According to PBE+D3(BJ), Bi4S4BrCl3 (No. 6) has a formation energy per atom of -0.77 eV atom⁻¹.

At the PET-OMAD-S (machine-learned potential) level, RuAl2N3 (No. 59) shows a formation energy per atom of -0.67 eV atom⁻¹.

According to AM05, Ir3Te2Se4 (No. 8) (remark: doubtful: it includes the strain energy of another functional's geometry) has a formation energy per atom of -0.28 eV atom⁻¹.

According to GGA-PBE, Tl6TaNbSe8 (No. 215) has a formation energy per atom of -0.60 eV atom⁻¹.